We ran ωB97X-D3(BJ) on the exit-channel complex of the protolysis PtF$_6$(g) + CH$_3$CH$_2$OH(g) → Pt(CH$_3$CH$_2$O)F$_5$(g) + HF(g) (spin multiplicity 3) and found that its Pt-F bond length (bond that breaks during the reaction) is 3.52 Å, its MBO of the Pt–F bond that breaks in the reaction is 0.04, its H-O bond length (bond that breaks during the reaction) is 2.71 Å, its MBO of the H–O bond that breaks in the reaction is 0.00, its Pt-O bond distance (bond that forms during the reaction) is 2.00 Å and its bond order (Mayer) of the Pt–O bond formed on going from reactants to products is 0.60.